DFT results

Within HSE06 on r2SCAN+rVV10 geometries, a t-HfO₂ (110) slab in vacuum (P42/nmc, 6 cation layers) (Miller indices referred to a 3.6 × 3.6 × 5.2 Å cell, 1 H₂O adsorbed per 26 Å² surface cell on each side) (remark: not checked against measurements; it may have no barrier to the lower form; only metastable) is found to have an excess energy over the bulk monoclinic (P21/c) polymorph and free H₂O molecules at 0 K of 361.1 meV per cation.

Within one-shot HSE06 on r2SCAN+rVV10 orbitals and geometries, a t-ZrO₂ (110) slab in vacuum (P42/nmc, 6 cation layers) (Miller indices referred to a 3.6 × 3.6 × 5.2 Å cell, 2 H₂O adsorbed per 26 Å² surface cell on each side) (remark: not checked against measurements) is found to have an excess energy over the bulk monoclinic (P21/c) polymorph and free H₂O molecules at 0 K of 66.0 meV per cation and an energy of the uncleaved crystal above the bulk monoclinic phase (space group P21/c) of 96.6 meV per cation.

Within r2SCAN+rVV10, a free-standing Hf₀.₅Zr₀.₅O₂ slab (parent phase: non-polar orthorhombic Pbcn, orientation: (001), cation layers: 6) (5.0 x 5.7 x 5.2 Å reference cell for hkl, interleaved Hf and Zr planes, top and bottom surfaces each with 1 H₂O adsorbed per 28 Å² cell) (remark: not checked against measurements) is found to have an excess energy over the bulk monoclinic (P21/c) polymorph and free H₂O molecules at 0 K of 378.0 meV per cation and an energy of the uncleaved crystal above the bulk monoclinic phase (space group P21/c) of 131.8 meV per cation.